DFT results

[r²SCAN ΔSCF on r²SCAN+rVV10 geometries] α-Al2O3 (0001) (hydroxylated, bridging OH: 15.3 nm⁻²), surface O atom (bonded to H and 2 Al, and to Ga of the adsorbate; donating 2 H bonds to O; 0.1 Å above the adsorbate-free surface's top heavy atom) beside the adsorbed product of the step O-H* + GaMe3 → O-GaMe2* + CH4, coverage 0.73 per nm² (remark: its lab check passed, but had no case like this; the product may have lower forms): final-state (screening) part of the O 1s shift (relative to the substrate's own line) = 0.44 eV
[r²SCAN ΔSCF on r²SCAN+rVV10 geometries] hydroxylated wurtzite ZnO(0001), with 5.6 bridging OH per nm², surface O atom (bonded to H and Zn, and to Si of the adsorbate; donating an H bond to O; 0.6 Å above the adsorbate-free surface's top heavy atom) beside intact adsorbed Si2H6, coverage 0.92 per nm² (remark: its lab check passed, but had no case like this; the slab has an unscreened polarization field; at best metastable, as a reacted form is lower; a bond of the surface opens): final-state (screening) part of the O 1s shift (relative to the substrate's own line) = 0.92 eV